DFT results

[r2SCAN] wurtzite GaN doped with 25% Sc on the cation sites, with the dopants aligned in continuous columns along the c axis, stress-free, Ga36Sc12N48 cell (remark: the same calculation in r2SCAN+rVV10 missed its lab check): high-frequency dielectric constant perpendicular to the c axis = 5.68, ion-clamped dielectric constant parallel to c = 5.76
[r2SCAN] Mg/Zr co-substituted wurtzite AlN with cation-site fractions of 16.7% Mg and 16.7% Zr, (0001) film at +1% biaxial strain, one quasi-random Al32Mg8Zr8N48 cell (remark: the same calculation in r2SCAN+rVV10 missed its lab check): high-frequency dielectric constant perpendicular to the c axis = 4.92, ion-clamped dielectric constant parallel to c = 5.14
[r2SCAN+rVV10] wurtzite GaN with Zn on 25% of the cation sites and Zr on 25% of the cation sites, stress-free, one quasi-random Ga24Zn12Zr12N48 cell (remark: this method missed its lab check): high-frequency dielectric constant perpendicular to the c axis = 6.39, ion-clamped dielectric constant parallel to c = 6.52
[HSE06] Sr-doped wurtzite ZnO with Sr on 4.17% of cation sites, stress-free, one quasi-random Zn46Sr2O48 cell (remark: the same calculation in r2SCAN+rVV10 missed its lab check): high-frequency dielectric constant perpendicular to the c axis = 3.71, ion-clamped dielectric constant parallel to c = 3.76
[PBEsol] wurtzite AlN doped with O (6.25% of anion sites), charge-compensated by cation vacancies (2.08% of cation sites), (0001) film at -2% biaxial strain, Al47N45O3 cell (remark: the same calculation in r2SCAN+rVV10 missed its lab check): high-frequency dielectric constant perpendicular to the c axis = 4.38, ion-clamped dielectric constant parallel to c = 4.64
[LDA] wurtzite-structure Al₀.₇₅Sc₀.₂₅N with 6.25% cation-site occupancy by zirconium and 2.08% charge-compensating metal-site vacancies, (0001) film at -3% biaxial strain, one quasi-random Al32Sc12Zr3N48 cell (remark: the same calculation in r2SCAN+rVV10 missed its lab check): high-frequency dielectric constant perpendicular to the c axis = 5.44, ion-clamped dielectric constant parallel to c = 5.74
[r2SCAN+rVV10] Mg-doped wurtzite ZnO with Mg on 16.7% of cation sites, (0001) film at -1% biaxial strain, one quasi-random Zn40Mg8O48 cell (remark: this method missed its lab check): high-frequency dielectric constant perpendicular to the c axis = 3.95, ion-clamped dielectric constant parallel to c = 4.06
[PBEsol] wurtzite AlN doped with La (16.7% of all cation sites), with the dopants restricted to alternating c-planes, stress-free, Al40La8N48 cell (remark: the same calculation in r2SCAN+rVV10 missed its lab check): high-frequency dielectric constant perpendicular to the c axis = 5.80, ion-clamped dielectric constant parallel to c = 5.63
[r2SCAN] Sc-doped wurtzite GaN with Sc on 8.33% of cation sites, (0001) film at -1% biaxial strain, one quasi-random Ga44Sc4N48 cell (remark: the same calculation in r2SCAN+rVV10 missed its lab check): high-frequency dielectric constant perpendicular to the c axis = 5.41, ion-clamped dielectric constant parallel to c = 5.64
[r2SCAN] Gd-doped wurtzite AlN with Gd on 16.7% of cation sites, (0001) film at 0% biaxial strain, one quasi-random Al40Gd8N48 cell (remark: the same calculation in r2SCAN+rVV10 missed its lab check): high-frequency dielectric constant perpendicular to the c axis = 4.83, ion-clamped dielectric constant parallel to c = 4.95
[r2SCAN+rVV10] Er-doped wurtzite GaN with Er on 50% of cation sites, stress-free, one quasi-random Ga24Er24N48 cell (remark: this method missed its lab check): high-frequency dielectric constant perpendicular to the c axis = 6.04, ion-clamped dielectric constant parallel to c = 6.18
[r2SCAN+rVV10] wurtzite GaN with Y on 33.3% of the cation sites, (0001) film at -2% biaxial strain, one quasi-random Ga32Y16N48 cell (remark: this method missed its lab check): high-frequency dielectric constant perpendicular to the c axis = 5.98, ion-clamped dielectric constant parallel to c = 6.06